With r²SCAN+rVV10, we obtain for NaV2O4 [P2/c] a density of 3.87 g/cm³, an energy above competing phases of 70 meV/atom, a cohesive energy of 5.75 eV/atom and a states at Fermi level of 0.26 per eV per atom. With r2SCAN meta-GGA, we obtain for HgRh [Pm-3m] a bulk modulus of 162 GPa.